DFT (r2SCAN) predicts that Gd3NCl6 (P-1) has a C24 of 5.2 GPa, a C25 of -1.9 GPa, a C26 of 5.8 GPa, a C34 of 2.8 GPa, a C35 of 2.4 GPa and a C36 of 1.2 GPa.
r²SCAN+rVV10 predicts that InPS4 (C2/m) has a C46 of -1.4 GPa.
DFT (r2SCAN) predicts that Fe1 Pt1 Ru1 V1 (Pmmm) has a C44 of 162 GPa, a C55 of 162 GPa and a C66 of 139 GPa.
r²SCAN+rVV10 gives C<sub>5</sub>H<sub>4</sub>CdN<sub>10</sub> (P-1) a C44 of 7.1 GPa, a C55 of 9.1 GPa, a C66 of 5.8 GPa, a C14 of -1.3 GPa, a C15 of -2.6 GPa and a C16 of 0.1 GPa.
DFT (r2SCAN) gives BaPdF6 (R-3m) a C11 of 90.7 GPa, a C12 of 40.7 GPa, a C13 of 32.3 GPa, a C33 of 124 GPa, a C44 of 19.3 GPa and a C14 of -2.1 GPa.
r²SCAN+rVV10 gives Ge1 N1 Te1 (C2/m) a C11 of 99.1 GPa, a C12 of -6.9 GPa, a C13 of -0.4 GPa, a C22 of 98.7 GPa, a C23 of -0.4 GPa and a C33 of 15.7 GPa.
DFT (r2SCAN) predicts that Au1 Ge1 La2 (P2<sub>1</sub>/m) has a C44 of 40.3 GPa, a C55 of 16.2 GPa, a C66 of 28.5 GPa, a C15 of -3.6 GPa, a C25 of 7.1 GPa and a C35 of 5.5 GPa.
DFT (r2SCAN) predicts that Au2 In1 La1 (Pmmn) has a C44 of 2.1 GPa, a C55 of 15.1 GPa and a C66 of 33.4 GPa.
r²SCAN+U predicts that Cr1 O6 Sc1 V2 (P1) has a C24 of -4.7 GPa, a C25 of -2.4 GPa, a C26 of -1.1 GPa, a C34 of 3.0 GPa, a C35 of 3.2 GPa and a C36 of -2.7 GPa.
DFT (r2SCAN) predicts that La4 P1 Sn2 (C2/m) has a C44 of 40.1 GPa, a C55 of 25.7 GPa, a C66 of 39.0 GPa, a C15 of 4.1 GPa, a C25 of 0.9 GPa and a C35 of -2.6 GPa.
r²SCAN+rVV10 gives Ba6 O2 Sn1 (C2/m) (remark: elastically unstable) a C11 of 32.0 GPa, a C12 of 9.1 GPa, a C13 of 6.6 GPa, a C22 of 33.9 GPa, a C23 of 2.5 GPa and a C33 of 13.2 GPa.
DFT (r2SCAN) gives Cu2 Mg1 O4 (R3m) a C11 of 264 GPa, a C12 of 137 GPa, a C13 of 117 GPa, a C33 of 260 GPa, a C44 of 47.7 GPa and a C14 of 19.5 GPa.
DFT (r2SCAN) predicts that Al1 Cu4 Ga1 La2 (P-3m1) has a C11 of 152 GPa, a C12 of 63.0 GPa, a C13 of 47.4 GPa, a C33 of 108 GPa, a C44 of 4.5 GPa and a C14 of 0.5 GPa.
DFT (r2SCAN) predicts that Cr1 Mo1 Si4 (C2/m) has a C46 of 8.7 GPa.
DFT (r2SCAN) gives orthorhombic PdGe a C11 of 199 GPa, a C12 of 122 GPa, a C13 of 99.7 GPa, a C22 of 157 GPa, a C23 of 121 GPa and a C33 of 195 GPa.
DFT (r2SCAN) predicts that Al2(HPO3)3·4H2O (P21) has a C11 of 52.0 GPa, a C12 of 21.6 GPa, a C13 of 24.4 GPa, a C22 of 114 GPa, a C23 of 32.4 GPa and a C33 of 32.3 GPa.